Computed values

We ran DFT (r2SCAN) on InTaTi6 (R-3m) and found that its volume is 18.2 Å^3/atom.

When Zn10Cu2Hf (Fmmm) is calculated with DFT (r2SCAN), the interband contribution to ε_2 at 3 eV is 22 and the interband contribution to ε_2 at 5 eV is 6.3.